First-principles data

| Formula | Symmetry | Case | Functional | Remark | Result |
|---|---|---|---|---|---|
| pristine monoclinic HfO2(001) | - | surface Hf atom (bonded to 6 O, and to F of the adsorbate; 1.0 Å below the adsorbate-free surface's top heavy atom) beside reacted SiF4 (split into F3Si (on Hf and O) and F (on Hf)), coverage 0.95 per nm² | HSE06 ΔSCF on r²SCAN+rVV10 geometries | its lab check passed, but had no case like this; the surface is metastable, as it has a lower form; its calibration, in a metal, may not carry over; other products may be lower; less sure for a transition metal in a compound | binding energy E_b of the hafnium 4f7/2 level with respect to the vacuum level of the surface without adsorbates (calibrated to one measured line) 22.09 eV |
| interfacial In in Mo(110)/bcc Ta(110) matched in a coincidence cell | - | substituting on the most compressed Mo site, one solute atom per 0.63 nm², matched at 9:8 surface cells, rotated by 19.5°, Ta strained by 1.1% and 1.1% | r2SCAN | not checked against measurements; an idealized interface, with no sites tried inside the Ta; an atom of the conductor has entered the other material | segregation energy relative to a substitutional site in bulk Mo (negative = favorable segregation) 0.14 eV |
| Rh(cod) adsorbed on Rh(100) | - | cod: 1,5-cyclooctadiene | rev-vdW-DF2 | this method missed its lab check | formation energy w.r.t. Rh(s) + CH4(g) + H2(g) 6.27 eV |
| non-crystalline In–Ga–Zn oxide with [In]:[Ga]:[Zn] = 1:4:1 | - | O atom (bonded to 3 Ga at 1.82 to 1.88 Å), defect-free, quenched sample 4 | r²SCAN with semicore states | such values missed their lab check; a learned potential made the glass | ¹⁷O quadrupole coupling constant (C_Q) 5.25 MHz |
| dried amorphous SiO2, with strained, exposed Si and 1.4 free OH per nm² | - | reaction O-H* + AlMe3 → O-AlMe2* + CH4 (first ligand exchange), 1.45 nm² cell | r²SCAN+rVV10 | one patch of a glass that a learned potential made | product-state bond length of the newly formed Al–O bond 1.74 Å |
| amorphous In-Ga oxide (In:Ga = 1:2) | - | O atom (neighbours Ga at 1.84 Å (which has 4 O), Ga at 1.84 Å (4 O), Ga at 1.89 Å (5 O)), defect-free, quenched sample 3 | LAK ΔSCF on r²SCAN geometries | not checked against measurements; a learned potential made the glass | O 1s XPS binding energy shift vs. the mean over O atoms in the defect-free film 1.14 eV |
| Zn substituting for Al at the Σ3 (111)[1-10] symmetric tilt grain boundary in CsCl-type RuAl | - | 6.49 solute atoms per nm² | PBEsol + Landauer transport | the same calculation in r2SCAN missed its lab check on pure metals' clean boundaries; may not be converged | solute-induced increase in specific grain boundary resistance -0.21 fΩ m²; resistance–area product (RA) 1.29 fΩ m²; mean electron reflectivity 64.2 %; areal Landauer conductance 0.4969 ×10¹⁵ S/m² |
| hexagonal La2O3 | P-3m1 | C on O's site, net spin 0 μB at charge +4 and 1 μB at charge +3, in a metastable form at charge +4 | HISS | one charge is never the lowest (negative U); this method missed its lab check | (4+/3+) CTL above the VBM 3.20 eV; (4+/3+) CTL below the CBM 2.69 eV |
| clean Si(001)-(2×1) capped with a single atomic layer of As | - | neutral Sb atom on Si's site, 2.36 nm² cell | RPBE//r²SCAN+rVV10 | r2SCAN+rVV10 missed its lab check; includes a rearrangement of the surface | E(layer 3, under a dimer row) − E(layer 9) 0.22 eV |
| anatase TiO2 with 3 B for Ti and 1 interstitial B in 12 formula units | - | lowest arrangement found, stress-free, space group P1, the ideal anatase cell's axes a ≤ b | PBEsol | not checked against measurements; includes local shifts around the defects | average polar shift of Ti in the a direction 0.133 Å; average polar displacement of Ti along b 0.013 Å; mean Ti polar displacement ⟨u_c⟩ 0.071 Å; ionic contribution to the polarization based on formal charges 22.3 μC cm⁻² |
| gaseous InMe2(NMe3) | - | name: dimethyl(trimethylamine)indium | CCSD(T)//ωB97X-D3(BJ) | not checked against measurements | IP_vert 5.88 eV; first adiabatic ionization energy 4.93 eV; vertical electron affinity (VEA) 0.34 eV; electron affinity E(optimized neutral) − E(optimized anion) 0.85 eV; vertical detachment energy of the anion 1.28 eV |
| dissociative ionization of gas-phase WF5(NH2) by electron impact to give WF4(NH2)⁺ + F + 2e⁻ | - | - | CCSD(T)//ωB97X-D3(BJ) | not checked against measurements | reaction threshold energy from thermochemistry at 0 K 12.92 eV |